Computed values

DFT-r2SCAN run on K₂Cu₃Ge₅O₁₄ [P1̄] finished: electron density of states mass = 5.3 m_e, effective density of conduction states at 300 K = 3.1e+20 per cm³, distance to the next conduction band of its spin = 0.13 eV, hole mass = 34 m_e, hole density of states mass = 13 m_e, effective density of valence states at 300 K = 1.2e+21 per cm³
r2SCAN+U run on RbCoInF6 [C2/c] finished: electron mass (at 4° from the normal to the bc plane) = 0.57 m_e, electron mass (at 4° from c) = 0.64 m_e, electron mass (along b) = 0.65 m_e
DFT-r2SCAN run on strontium hexagallate [P6₃mc] finished: distance to the next valence band = 0.00 eV
DFT-r2SCAN run on Sc₈C₃OS₄ [R3̄m] finished: formation energy = -1.85 eV/atom
DFT-r2SCAN run on Sr2CdWO6 [P21/c] finished: field gradient Vzz (Sr) = -4.40 ×10²¹ V/m², field gradient's asymmetry (Sr) = 0.28, quadrupole coupling size (Sr) = 32.4 MHz, highest NQR line (Sr) = 5.37 MHz, field gradient Vzz (Cd) = -1.57 ×10²¹ V/m², field gradient's asymmetry (Cd) = 0.87
r2SCAN+U run on Mn₂ThO₆ [C2/m] finished: mean electron effective mass = 1.00 m_e
DFT-r2SCAN run on Ti₆Ga₂C [P4/mmm] finished: unscreened plasma energy of free electrons = 2.66 eV, lowest plasmon = 16.58 eV, sunlight absorbed by an opaque piece = 47 %, daylight through a 10 nm film = 20 %, width of hyperbolic range = 0.00 eV, mean interband ε2 from 800 to 2500 nm = 30
DFT-r2SCAN run on Co₂Ni₅Ir₂ [P1̄] finished: net magnetic moment = 0.97 μB/atom
DFT-r2SCAN run on ZnAl₂ [I4/mmm] finished: states at the Fermi level = 0.36 per eV per atom
r2SCAN+rVV10 run on Tl₃Ca₂CeS₆ [C2/m] finished: states at Fermi level with spin-orbit coupling = 0.56 per eV per atom
DFT-r2SCAN run on Sr4Zn3In [I4/mmm] finished: states at the Fermi level per eV per atom of its element (Sr 4d) = 0.59, states at the Fermi level per eV per atom of its element (Zn 3d) = 0.004, states at the Fermi level per eV per atom of its element (In 5s) = 0.031, states at the Fermi level per eV per atom of its element (In 5p) = 0.96
DFT-r2SCAN run on Ni₂CuZn [P4/mmm] finished: electrons per atom (filled shells, Ni 3d) = 9.0, band centre from the Fermi level (filled shells, Ni 3d) = -1.45 eV, electrons per atom (filled shells, Cu 3d) = 9.8, band centre from the Fermi level (filled shells, Cu 3d) = -2.91 eV, electrons per atom (filled shells, Zn 3d) = 10, band centre from the Fermi level (filled shells, Zn 3d) = -7.24 eV